Calculated properties

crystal	symmetry	system	method	remark	surface energy per unit area [J/m2]
Nb2CN(010) surface	Pmmn, orthorhombic	slab thickness = 6.6 Å	GGA-PBE	doubtful: it includes the strain energy of another functional's geometry	1.32
AlBN2(11-20) surface	R3m, rhombohedral	slab thickness = 4.3 Å	rev-vdW-DF2	doubtful: it includes the strain energy of another functional's geometry	1.94
orthorhombic platinum silicide(001) surface	Pnma, orthorhombic	slab thickness = 11.8 Å	GGA-PBEsol	-	1.71
Na2BrF	P4/mmm	(110) surface, 11.2 Å film	rSCAN	doubtful: it includes the strain energy of another functional's geometry	-0.05